Calculated properties

We ran r²SCAN on HfZrMoPd (P4mm, #99) and found that its phonon contribution to the basal-plane electrical resistivity at 300 K is 18.88 μΩ-cm, its ρ$_{ph}$(300 K) along c is 23.16 μΩ-cm, its electron-phonon coupling strength λ is 0.412 and its electron MFP at 300 K is 7.608 nm.

When SrPdCu$_{2}$ (R$\bar{3}$m, #166) (fixed SrAgCu$_{2}$ cell) is calculated with GGA-PBEsol, the phonon contribution to the basal-plane electrical resistivity at 300 K is 6.185 μΩ-cm, the ρ$_{ph}$(300 K) along c is 24.45 μΩ-cm, the electron-phonon coupling strength λ is 0.235 and the electron MFP at 300 K is 15.42 nm.

We ran GGA-PBEsol on VNb$_{4}$N$_{5}$ (P$\bar{6}$m2, #187) (remark: doubtful) and found that its phonon contribution to the basal-plane electrical resistivity at 300 K is 26.60 μΩ-cm, its ρ$_{ph}$(300 K) along c is 57.46 μΩ-cm, its electron-phonon coupling strength λ is 0.106 and its electron MFP at 300 K is 18.04 nm.

When TaPt$_{6}$Al (P4/mmm, #123) is calculated with GGA-PBEsol (remark: doubtful), the phonon contribution to the basal-plane electrical resistivity at 300 K is 37.26 μΩ-cm, the ρ$_{ph}$(300 K) along c is 28.16 μΩ-cm, the electron-phonon coupling strength λ is 0.112 and the electron MFP at 300 K is 16.51 nm.

We ran r²SCAN on beta-YAl$_{3}$ (R$\bar{3}$m, #166) and found that its phonon contribution to the basal-plane electrical resistivity at 300 K is 20.63 μΩ-cm, its ρ$_{ph}$(300 K) along c is 16.71 μΩ-cm, its electron-phonon coupling strength λ is 0.297 and its electron MFP at 300 K is 10.73 nm.

We ran GGA-PBEsol on ScPt$_{2}$Al (P6$_{3}$/mmc, #194) (fixed ScPt$_{2}$Sn cell) and found that its phonon contribution to the basal-plane electrical resistivity at 300 K is 24.86 μΩ-cm, its ρ$_{ph}$(300 K) along c is 33.51 μΩ-cm, its electron-phonon coupling strength λ is 0.472 and its electron MFP at 300 K is 5.208 nm.

We ran r²SCAN on TiPtSi (P63mc) (remark: doubtful) and found that its phonon contribution to the basal-plane electrical resistivity at 300 K is 43.20 μΩ-cm, its ρ$_{ph}$(300 K) along c is 103.4 μΩ-cm, its electron-phonon coupling strength λ is 0.244 and its electron MFP at 300 K is 21.88 nm.

We ran r²SCAN on MgHf2B6 (P6/mmm) and found that its phonon contribution to the basal-plane electrical resistivity at 300 K is 8.432 μΩ-cm, its ρ$_{ph}$(300 K) along c is 10.61 μΩ-cm, its electron-phonon coupling strength λ is 0.267 and its electron MFP at 300 K is 19.25 nm.